paraelectric barium aluminate, ε_biax = +2.4% in the (0001) plane, all other strains zero / GGA-PBEsol (remark: doubtful) / harmonic mean of the directional hole effective masses 2.825 mₑ